Calculated properties

Within HSE06, AlGe₄In₃O₁₄ (R3̄m) is found to have a calculated band gap of 3.36 eV.
CaCu2Al (P63/mmc) was studied in HSE06, where its calculated band gap equals 0.00 eV.
Within HSE06, a (112̄0)-oriented slab of AsBaGe (approximately 9 Å thick, with Al on the outermost As sites) is found to have a calculated band gap of 0.00 eV.
The (100) surface of EuRh2Ge2 (I4/mmm) (8.2 Å film) was studied in r2SCAN, where its calculated band gap equals 0.00 eV.
The (010) surface of NbRuP (Pnma) (5.6 Å film) was studied in r2SCAN, where its calculated band gap equals 0.00 eV.
Within BEEF-vdW, the (010) surface plane of PdTa₅ (Cmmm) (slab thickness = 6.7 Å) is found to have a calculated band gap of 0.00 eV.
The (11-20) surface of MgCdZnSe3 (P3m1) (8.3 Å film) was studied in HSE06, where its calculated band gap equals 2.83 eV.
The (100) surface of InGa3Al2As6 (C2) (18.2 Å film) was studied in r2SCAN, where its calculated band gap equals 1.25 eV.
BeCdSeTe₃Zn₂ (Cm) was studied in HSE06, where its calculated band gap equals 1.83 eV.
Within PBEsol, the (110) surface plane of Al₄Cu₂Ti₃ (C2/m) (slab thickness = 11.2 Å) is found to have a calculated band gap of 0.00 eV.
Co₂Mn₄SiSn (P4̄m2) was studied in r2SCAN, where its calculated band gap equals 0.00 eV.
The (101) surface of CuAl6 (I4/mmm) (8.4 Å film) was studied in PBEsol, where its calculated band gap equals 0.00 eV.